{"formula": "SrTh2N3", "sg": "P-3m1", "xc": "r²SCAN", "surface energy of the lowest termination of the easiest face [J/m²]": 0.85, "work function of the lowest termination of the easiest face [eV]": 2.28}
{"formula": "BaCuGeO", "sg": "I4/mmm", "xc": "r2SCAN+rVV10", "surface energy of the lowest termination of the easiest face [J/m²]": 0.67}